amorphous form of InGaZnO4, Ga atom (bonded to 4 O; 3.75 Å from the defect) at an O vacancy (charge +2; the missing O was bonded to 3 In and 1 Ga; nearest metals In at 2.2 Å, Ga at 2.2 Å, In at 2.4 Å, In at 2.9 Å and Zn at 3.5 Å); r²SCAN (remark: not checked against measurements; a learned potential made the glass; without the cell's charged background, about 0.2 eV higher per unit of positive charge; with the core hole its sign may differ); Ga 1s binding energy shift in the initial-state approximation, relative to the Ga mean in the pristine film 0.10 eV; initial-state ΔBE(Ga 1s) vs. the same atom without the defect 0.02 eV